Calculated properties

Ge/Si0.5625Ge0.375Sn0.0625 on Ge(001) by HSE06 with spin–orbit coupling -> electron barrier from the first layer into the second -0.282 eV, hole barrier from the first layer into the second 0.282 eV, calculated first layer's gap 0.716 eV, calculated second layer's gap 0.716 eV
bilayer LuBiTe3 by r2SCAN+rVV10 (remark: this method failed a lab check: work of separation) -> work of separation 0.286 J/m²